Calculations on rhombohedral ScPb2SbO6 (R3, rhombohedral) (gap: HSE06, wavelength: 197, period: 102, width: 31, height: 153) with Meep, on r²SCAN with the gap of HSE06 yield a 197 nm extinction ratio as a wire-grid polarizer of 43.5 dB and an optical transmission through the wire-grid polarizer (WGP) at 197 nm of 26 %.